Computed values

formula, space group, theory, result
Cl2HPu, R3m, r2SCAN+rVV10, local magnetic moment on Pu 4.27 Bohr magnetons
MgNi2Sc8, C2/m, r²SCAN, bulk resistivity times mean free path along the axis where the product is largest 99.9 ×10⁻¹⁶ Ω m²
Hg11K3, Immm, r²SCAN, Hg 5d partial density of states at the Fermi level per eV per Hg atom 0.004
Y2C2Te, C2/c, r²SCAN, lightness (L*) 62; a* value 7; CIE b* 4; C* value in CIELAB color space 8
CrFeSb, F-43m, r²SCAN, 3d-projected electron count per Cr site in the occupied bands 5.0; centroid of the occupied Cr 3d PDOS (EF = 0) -2.23 eV; 3d-projected electron count per Fe site in the occupied bands 6.8; centroid of the occupied Fe 3d PDOS (EF = 0) -3.08 eV; 5s-projected electron count per Sb site in the occupied bands 1.6; centroid of the occupied Sb 5s PDOS (EF = 0) -10.26 eV
lead iodate (Pb(IO3)2), Pbcn, r2SCAN+rVV10, c-axis hole effective mass 1.4 mₑ; hole eff. mass (b direction) 3.1 mₑ; hole effective mass along [100] 5.7 mₑ
Ag4S8SnY3, R-3m, r²SCAN, volume-normalised absorption cross-section of a small spherical particle in water over 400–700 nm 5.4 μm²/μm³; volume-normalised absorption cross-section of a small spherical particle in water over 700–1350 nm 2.0 μm²/μm³
CaO6Os2, P-31m, r²SCAN, maximum local spin magnetic moment μ_spin within a sphere 1.21 Bohr magnetons